r2SCAN+rVV10 predicts that a surface N atom (bonded to 4 Ta, and to Hf of the adsorbate; 0.2 Å above the adsorbate-free surface's top heavy atom) beside intact adsorbed Hf(NMe2)4 on structurally distorted (100)-oriented cubic TaN with a bare surface (adsorption density 0.65 nm⁻²) (remark: the thin slab distorts; the surface is metastable, as it has a lower form) has a shortest N–Ta bond of 2.11 angstrom, a largest bond length d(N–Ta) of 2.44 angstrom and a substrate–adsorbate bond distance d(N–Hf) of 2.06 angstrom. r2SCAN+rVV10 with HSE06 band edges gives Au on Bi's site in rhombohedral Bi2Te3 (space group R-3m) (with chemical potentials relative to the elements of 0 eV for Au and 0 eV for Bi) (remark: not checked against measurements) an E_f(q = -2, EF = E_VBM) of 1.98 eV and a formation energy with the Fermi level at midgap of 1.14 eV.